First-principles data

| Compound | System | Theory | Remark | Segregation energy at the most stable site, relative to the most stable site in bulk Cu (negative = bound) [eV] |
|---|---|---|---|---|
| N at the Σ11 (113)[1-10] symmetric tilt grain boundary in fcc Cu | 1.18 solute atoms per nm² | r²SCAN | this method missed its lab check | -0.61 |